Simulation summary

Cd3Pb2S6Sn [P3m1], on the lattice of Pb2Cd3SnSe6 by DFT-r2SCAN → mean nearest-neighbour (NN) spacing 2.744 Å, ⟨d⟩ from the S site to its 6 NNs 2.975 Å
Fe4GaIn3Ir8 [Pm-3m], on the lattice of Fe4Co8In3Ga by DFT-PBEsol → mean nearest-neighbour (NN) spacing 2.488 Å, ⟨d⟩ from the Ir site to its 14 NNs 2.686 Å
PdNi3Si2 [P-6m2], on the lattice of CoNi3Si2 by DFT-r2SCAN → mean nearest-neighbour (NN) spacing 2.275 Å, ⟨d⟩ from the Pd site to its 11 NNs 2.457 Å
Lu3Sb8Y5 [R-3m], on the lattice of Y5Sc3Sb8 by DFT-r2SCAN → mean nearest-neighbour (NN) spacing 3.035 Å, ⟨d⟩ from the Lu site to its 6 NNs 3.024 Å
FePtTaTi [F-43m], on the lattice of TiTaFeCo by DFT-r2SCAN → mean nearest-neighbour (NN) spacing 2.619 Å, ⟨d⟩ from the Pt site to its 8 NNs 2.619 Å
S4Se6V5 [P3m1], on the lattice of Sn5S4Se6 by r2SCAN+D3(BJ) → mean nearest-neighbour (NN) spacing 2.502 Å, ⟨d⟩ from the V site to its 6 NNs 2.530 Å
CoIn2Si2 [C2/m], on the lattice of CoAl2Si2 by DFT-r2SCAN → mean nearest-neighbour (NN) spacing 2.362 Å, d_avg (In site to first-shell neighbours) 2.752 Å
Ba2Mg6PbSi2 [Cm], on the lattice of Ba2Mg6Si2Ge by DFT-r2SCAN → mean nearest-neighbour (NN) spacing 2.853 Å, ⟨d⟩ from the Pb site to its 5 NNs 2.911 Å
AlRh6Zr [P4/mmm], +2% biaxial strain in the (001) plane, other dimensions held by DFT-r2SCAN → mean nearest-neighbour (NN) spacing 2.720 Å, shortest Rh–X distance (X in the first shell) 2.683 Å, maximum distance from Rh to its first-shell neighbors 2.916 Å
CaFeNiSi2 [I-4m2], -3% biaxial strain in the (001) plane, other dimensions held by DFT-r2SCAN → mean nearest-neighbour (NN) spacing 2.378 Å, shortest Si–X distance (X in the first shell) 2.234 Å, maximum distance from Si to its first-shell neighbors 2.559 Å
AuCdKS2 [P2/c], +1% uniaxial strain along [100], other dimensions held by DFT-HSE06 → mean nearest-neighbour (NN) spacing 2.559 Å, shortest S–X distance (X in the first shell) 2.309 Å, maximum distance from S to its first-shell neighbors 2.626 Å
Co6IrNi5 [Cmmm], +4.5% uniaxial strain along [001], other dimensions held by DFT-r2SCAN → mean nearest-neighbour (NN) spacing 2.457 Å, shortest Ir–X distance (X in the first shell) 2.509 Å, maximum distance from Ir to its first-shell neighbors 2.624 Å